Calculated properties

formula; space group; functional; net magnetization [μB per atom]
Sr2Mg2Rh; P2_1/m; r2SCAN meta-GGA; 0.00
Be3AsP; I2_12_12_1; r2SCAN+rVV10; 0.00
CuGa4; P4/mmm; r2SCAN+rVV10; 0.00
K3AgO2; Ibam; r2SCAN meta-GGA; 0.00
KLi2As; Fm-3m; DFT (PBE); 0.00
Na2Li4Au3In3; I-4m2; r2SCAN meta-GGA; 0.00
Rb2Ge2Se5; C2/c; r2SCAN meta-GGA; 0.00
AgBiSe2; I4_1/amd; r2SCAN+rVV10; 0.00
Ge4H4Se; Pm; optB86b-vdW; 0.00
Mo2BTeSe4; P-3m1; r2SCAN+D4; 0.00
Ba4PtHg3; P4/mmm; r2SCAN+rVV10; 0.00
SrTaF7; P21/m; r2SCAN meta-GGA; 0.00
LiI; P4/nmm; HSE06+D3; 0.00
YCoNiB2; I-4m2; r2SCAN meta-GGA; 0.00
Th2Pd; I4/mcm; r2SCAN meta-GGA; 0.00
Li12(PO2S2)(PO4)3; Cm; r2SCAN+rVV10; 0.00
KBa4B3N6; Im-3m; r2SCAN meta-GGA; 0.00
TiOsS; F-43m; r2SCAN meta-GGA; 0.00
Li3Ca4RhN4; Cmmm; r2SCAN meta-GGA; 0.00
AcIrH3; Pm-3m; r2SCAN meta-GGA; 0.00
Tl2GeI4; P2_12_12; r2SCAN meta-GGA; 0.00
AuBi2; Pa-3; r2SCAN meta-GGA; 0.00
RbAuO; I4/mmm; r2SCAN meta-GGA; 0.00
MgPdSn; F-43m; r2SCAN meta-GGA; 0.00
Li6Si2O7; P-42_1m; r2SCAN meta-GGA; 0.00
YMgSnH; P-6m2; r2SCAN meta-GGA; 0.00
CaTe3; P4/mmm; r2SCAN+rVV10; 0.00
KCaTaS4; Pnma; r2SCAN+rVV10; 0.00
Sn2OF2; C2/m; r2SCAN meta-GGA; 0.00
NaScTi2O6; Pmc2_1; HSE06 hybrid DFT; 0.00
CaPdCuGe2; I-4m2; DFT (PBEsol); 0.00
CrP2; Pnnm; r2SCAN meta-GGA; 0.00